Calculated properties

With r2SCAN, we obtain for B4PAsSb2 [Amm2] a wavenumber of the lowest-lying optical phonon at the Brillouin zone centre (negative if imaginary) of 101.5 cm^-1, a κ_l,avg (300 K) of 162.4 W/mK and a direction-averaged lattice contribution to the thermal conductivity at room temperature with every element isotopically pure of 195.2 W/mK.
With PBEsol, we obtain for Lu₂MgZn [#123] (using the MgLa₂Zn cell parameters) a wavenumber of the lowest-lying optical phonon at the Brillouin zone centre (negative if imaginary) of 57.58 cm^-1, a phonon-limited basal-plane resistivity at room temperature of 44.77 uOhm cm, a ρ_c (phonon-limited, 300 K) of 43.04 uOhm cm, a λ_ep of 0.532 and a mean free path of electrons at room temperature of 3.664 nm.
Calculations on Ca₂F₂Se [#139] with r2SCAN yield a wavenumber of the lowest-lying optical phonon at the Brillouin zone centre (negative if imaginary) of 96.07 cm^-1, a κ_l,avg (300 K) of 5.964 W/mK, a phonon thermal conductivity κ_ph in the plane normal to c at room temperature of 7.124 W/mK, a c-axis component of the lattice thermal conductivity tensor at room temperature of 3.643 W/mK and a direction-averaged lattice contribution to the thermal conductivity at room temperature with every element isotopically pure of 6.063 W/mK.
With MACE-MPA-0 (machine-learned potential), we obtain for Cd₂In₂O₅ [#160] a wavenumber of the lowest-lying optical phonon at the Brillouin zone centre (negative if imaginary) of 38.83 cm^-1.
Calculations on CuHf₃Mg₂ [#123] with MACE-MPA-0 (machine-learned potential) yield a wavenumber of the lowest-lying optical phonon at the Brillouin zone centre (negative if imaginary) of 57.69 cm^-1.
With PET-OMat-S (machine-learned potential), we obtain for Sr2Ag6AlGa3 [P-6m2] a wavenumber of the lowest-lying optical phonon at the Brillouin zone centre (negative if imaginary) of 55.17 cm^-1.
With HSE06, we obtain for manganese thiogallate [#82] (+3% isotropic strain within the (001) plane) a wavenumber of the lowest-lying optical phonon at the Brillouin zone centre (negative if imaginary) of 106.8 cm^-1.
With PBEsol, we obtain for CoCu₂Pd₂ [#156] (P = 16 GPa) a wavenumber of the lowest-lying optical phonon at the Brillouin zone centre (negative if imaginary) of 104.0 cm^-1.
Calculations on Al₂IrV [#123] with PET-OMAD-S (machine-learned potential) yield a wavenumber of the lowest-lying optical phonon at the Brillouin zone centre (negative if imaginary) of 73.11 cm^-1.
With PBEsol, we obtain for In₄S₂SeTe₃ [#1] (-1% isotropic strain within the (010) plane) a wavenumber of the lowest-lying optical phonon at the Brillouin zone centre (negative if imaginary) of 30.55 cm^-1.
Calculations on GeLaPRu₂ [#107] (-1% isotropic strain within the (001) plane) with HSE06 yield a wavenumber of the lowest-lying optical phonon at the Brillouin zone centre (negative if imaginary) of 120.3 cm^-1.
Calculations on α-germanium monoselenide [#62] (-0.5% isotropic strain within the (001) plane) with rVV10 yield a wavenumber of the lowest-lying optical phonon at the Brillouin zone centre (negative if imaginary) of 25.25 cm^-1.
Calculations on H₂OSn₂ [#12] with rVV10 yield a wavenumber of the lowest-lying optical phonon at the Brillouin zone centre (negative if imaginary) of 43.90 cm^-1.
Calculations on MgRh₂W [#123] ((100) biaxial strain, ε_∥ = +4.5%, ε_⊥ = 0) with PET-OMAD-S (machine-learned potential) yield a wavenumber of the lowest-lying optical phonon at the Brillouin zone centre (negative if imaginary) of 116.4 cm^-1.
With PET-OMat-S (machine-learned potential), we obtain for AlFeNiTi [#216] ((001) biaxial strain, ε_∥ = +4.5%, ε_⊥ = 0) a wavenumber of the lowest-lying optical phonon at the Brillouin zone centre (negative if imaginary) of 166.4 cm^-1.
Measurements on unstrained BaSiO3 (P212121) find a refractive index of 1.67. With r2SCAN+D4, we obtain for 9R perovskite barium metasilicate (ε_[11̄00] = -1.5%, uniaxial) a wavenumber of the lowest-lying optical phonon at the Brillouin zone centre (negative if imaginary) of 113.8 cm^-1, an average ε_∞ of 3.673 and a directionally averaged long-wavelength refractive index of 1.917.
Calculations on AgCl₆CsFrIn [#216] with PBEsol yield a wavenumber of the lowest-lying optical phonon at the Brillouin zone centre (negative if imaginary) of 41.87 cm^-1 and a birefringence Δn (n_e − n_o) of 0.000.
Calculations on C₂O₆SrZn [#148] (+0.75% isotropic strain within the (101̄0) plane) with r2SCAN yield a wavenumber of the lowest-lying optical phonon at the Brillouin zone centre (negative if imaginary) of 83.03 cm^-1, an average ε_∞ of 2.836 and a directionally averaged long-wavelength refractive index of 1.684.
Calculations on Cd₅CuPd₂ [#65] with PET-OMat-S (machine-learned potential) (remark: doubtful: it relaxed to a cell whose proportions differ from the given one's by over 8%) yield a wavenumber of the lowest-lying optical phonon at the Brillouin zone centre (negative if imaginary) of 26.86 cm^-1.
With PET-MAD-S 1.6 (machine-learned potential), we obtain for AgAu₄Sn₃ [#25] a wavenumber of the lowest-lying optical phonon at the Brillouin zone centre (negative if imaginary) of 29.69 cm^-1.
Calculations on Hf₂N₂Ti [#166] with r2SCAN yield a wavenumber of the lowest-lying optical phonon at the Brillouin zone centre (negative if imaginary) of 87.53 cm^-1.
With N12, we obtain for vacancy-ordered double perovskite Cs2ZrBr6 [Fm-3m] a wavenumber of the lowest-lying optical phonon at the Brillouin zone centre (negative if imaginary) of 17.99 cm^-1, an average ε_∞ of 3.163, a directionally averaged long-wavelength refractive index of 1.778 and a birefringence Δn (n_e − n_o) of 0.000.
Calculations on S₂Se₄Zr₃ [#164] with rVV10 yield a wavenumber of the lowest-lying optical phonon at the Brillouin zone centre (negative if imaginary) of 21.87 cm^-1.
Calculations on Fe₂MnNi [#139] with r2SCAN (remark: doubtful: it relaxed to a cell whose proportions differ from the given one's by over 8%) yield a wavenumber of the lowest-lying optical phonon at the Brillouin zone centre (negative if imaginary) of 174.5 cm^-1.